[optB86b-vdW on r²SCAN geometries] Ti3SiC2 (P63/mmc, No. 194), Zr incorporated on the Si sublattice (ZrSi) (remark: not checked against measurements): heat of solution of zirconium (references: bulk Zr and bulk Si) = 1.48 eV
[r²SCAN] TaC (Fm-3m, No. 225), P interstitial defect (P_{i}), minimum-energy P_C kick-out configuration, P adjacent to 1 C, C host atoms displaced from lattice sites, P from P2 gas (remark: not checked against measurements; the small cell strains the interstitial, raising its energy): heat of solution without zero-point correction = 6.19 eV, dissolution energy including zero-point vibrational energy = 6.25 eV
[RPBE on r²SCAN geometries] IrAl (Pm-3m, No. 221), Na incorporated on the Ir sublattice (NaIr) (remark: not checked against measurements): heat of solution of sodium (references: bulk Na and bulk Ir) = 2.81 eV
[RPBE on r²SCAN geometries] NiSi (Pnma, No. 62), Sb interstitial defect (Sb_{i}) (remark: not checked against measurements; it pushes an atom of Si off its site): solution energy of Sb relative to bulk Sb = 4.44 eV
[DD-PBE0 on r²SCAN geometries] interstitial Fe in amorphous Si3N4, charge state 0, averaged over the lowest-energy site in each cell (remark: not checked against measurements; a learned potential made the glass; the guest binds to a flaw of the glass in some cells; charge or spin leaves the guest in some cells; an electronic state is unsure): insertion energy relative to an isolated Fe atom = -2.52 eV
[RPBE on r²SCAN geometries] MoC (P-6m2), Si on C's site, rich limits set by the pure elements or spontaneous vacancies, ignoring other compounds (remark: not checked against measurements): defect formation energy of dissolved Si, Mo-rich chemical potentials, bulk Si reference = 2.32 eV, defect formation energy of dissolved Si, C-rich chemical potentials, bulk Si reference = 2.69 eV
[optB86b-vdW on r²SCAN geometries] HfC (Fm-3m, No. 225), Ru interstitial defect (Ru_{i}) (remark: not checked against measurements): solution energy of Ru relative to bulk Ru = 8.72 eV
[optB86b-vdW on r²SCAN geometries] Pd2Si (P-62m, No. 189), Sn incorporated on the Pd sublattice (SnPd), lowest-energy inequivalent site, rich limits bounded by the elemental phases or spontaneous vacancy formation, competing compounds not considered (remark: not checked against measurements): defect formation energy of dissolved Sn, Pd-rich chemical potentials, bulk Sn reference = 1.49 eV, defect formation energy of dissolved Sn, Si-rich chemical potentials, bulk Sn reference = 0.48 eV